Computed values

Crystal; System; Theory; Remark; Mean Bader charge on Zr atoms [e]
tetragonal P42/nmc ZrO2; 0% biaxial strain relative to the polar phase's (011) plane, lowest-energy orientation for this phase; r²SCAN+rVV10; -; 2.69
monoclinic (P21/c) ZrO2 with Y on 12.5% of the cation sites, Si on 6.25% of the cation sites and compensating vacancies on 3.12% of the O sites; stress-free, one quasi-random Zr26Y4Si2O62 cell; r²SCAN+rVV10; the monoclinic phase is strongly distorted; 2.68